Calculated properties

rhombohedral BeCd₃TeSe₃ (space group R3m) was studied in WC (remark: doubtful: it includes the strain energy of another functional's geometry), where its formation energy referenced to the P4̄3m phases of BeCd₃Se₄ and BeCd₃Te₄ equals 14.62 meV/atom.